Computed values

R-3m NaErS$_2$(0001)/Cmcm Ta$_3$N$_5$(001) was studied in r²SCAN+rVV10, where its work of separation equals 1.01 J/m², its shortest distance across equals 2.26 Å and its interface dipole equals -2.48 eV.

I4/mmm MoSi2(001) on F-43m AlSb(110) was studied in r²SCAN+rVV10 (remark: this method failed a lab check: work of separation), where its work of separation equals 1.37 J/m².

Within r²SCAN+rVV10, Fm-3m TiN(100) on Fd-3m CoAl2O4(100) (remark: this method failed a lab check: work of separation) is found to have a work of separation of 2.38 J/m².

Pm-3m ScF$_3$(110)/P6$_3$/mmc WSe$_2$(0001) was studied in r²SCAN+rVV10, where its work of separation equals 0.122 J/m², its shortest distance across equals 3.16 Å and its interface dipole equals 0.0480 eV.